DFT results

formula & space group & method & result \\
\hline
Rh₃PtZn₄ & #123 & r²SCAN & DOS at EF with SOC 0.36 per eV per atom; atomization energy per atom with SOC 3.84 eV atom⁻¹ \\
TaVRh₂ & #123 & r²SCAN & V quadrupolar coupling magnitude 0.917 MHz; highest zero-field quadrupole resonance frequency of the V nuclei 0.183 MHz; Vzz at the Rh nucleus 3.18 ×10²¹ V/m²; EFG asymmetry parameter η at the Rh site 0.36 \\